First-principles data

| crystal | symmetry | theory | result |
|---|---|---|---|
| C20H22MnN12O4 | P-1, triclinic | r2SCAN+rVV10 shifted to the HSE06 gap | n(0) 1.75; ε_inf 3.06; refractive index n (λ = 589 nm) 1.79; Δn (long-wavelength limit) 0.451; birefringence at 589 nm 0.499; Vd 28 |
| As2HfMnO8 | I-4m2, tetragonal | r2SCAN+U shifted to the HSE06 gap | n(0) 1.89; ε_inf 3.59; refractive index n (λ = 589 nm) 1.92; Δn (long-wavelength limit) 0.110; birefringence at 589 nm 0.114; Vd 46 |
| KNbO(SeO3)2 | Cmc21 | r2SCAN+rVV10 shifted to the HSE06 gap | n(0) 1.98; ε_inf 3.93; refractive index n (λ = 589 nm) 2.04; Δn (long-wavelength limit) 0.190; birefringence at 589 nm 0.208; Vd 25 |
| F6Fr2PbRb | Fm-3m, cubic | r2SCAN shifted to the HSE06 gap | n(0) 1.66; ε_inf 2.77; refractive index n (λ = 589 nm) 1.53; direct absorption onset at α = 1 μm⁻¹ 1.53 eV; theoretical offset of the absorption onset above the band gap 0.10 eV; direct absorption onset at α = 10 μm⁻¹ 1.53 eV |
| FeK2Np3O12 | C2/m, monoclinic | r2SCAN shifted to the HSE06 gap | n(0) 2.06; ε_inf 4.23; refractive index n (λ = 589 nm) 2.14; Δn (long-wavelength limit) 0.040; birefringence at 589 nm 0.032; direct absorption onset at α = 1 μm⁻¹ 2.74 eV |
| mercury(II) hydroxide nitrate | P21/c, monoclinic | r2SCAN+rVV10 shifted to the HSE06 gap | n(0) 1.82; ε_inf 3.32; refractive index n (λ = 589 nm) 1.86; Δn (long-wavelength limit) 0.187; birefringence at 589 nm 0.199; Vd 33 |
| F2Se3SnSr2 | Pnma, orthorhombic | r2SCAN shifted to the HSE06 gap | n(0) 2.27; ε_inf 5.17; refractive index n (λ = 589 nm) 2.43; Δn (long-wavelength limit) 0.144; birefringence at 589 nm 0.181; direct absorption onset at α = 1 μm⁻¹ 2.51 eV |
| Cs2KMoCl6 | Fm-3m | r2SCAN+U+rVV10 shifted to the HSE06 gap | n(0) 1.76; ε_inf 3.09; refractive index n (λ = 589 nm) 1.79; Vd 30; direct absorption onset at α = 1 μm⁻¹ 4.40 eV; theoretical offset of the absorption onset above the band gap 0.75 eV |
| Cl2N3S2V | P-1, triclinic | r2SCAN+rVV10 shifted to the HSE06 gap | n(0) 2.43; ε_inf 5.89; refractive index n (λ = 589 nm) 2.48; Δn (long-wavelength limit) 0.610; birefringence at 589 nm 1.165; direct absorption onset at α = 1 μm⁻¹ 1.71 eV |
| AgCs2O12Pu3 | R-3m, rhombohedral | r2SCAN shifted to the HSE06 gap | n(0) 2.32; ε_inf 5.36; refractive index n (λ = 589 nm) 2.65; Δn (long-wavelength limit) 0.069; birefringence at 589 nm 0.247; direct absorption onset at α = 1 μm⁻¹ 2.03 eV |
| C20H14O10Zn | P-1, triclinic | r2SCAN+rVV10 shifted to the HSE06 gap | n(0) 1.87; ε_inf 3.51; refractive index n (λ = 589 nm) 1.96; Δn (long-wavelength limit) 0.606; birefringence at 589 nm 0.751; Vd 11 |
| C24H18Cl2N2PdS2 | P-1, triclinic | r2SCAN+rVV10 shifted to the HSE06 gap | n(0) 2.06; ε_inf 4.24; refractive index n (λ = 589 nm) 2.85; Δn (long-wavelength limit) 0.383; birefringence at 589 nm 2.228; direct absorption onset at α = 1 μm⁻¹ 2.01 eV |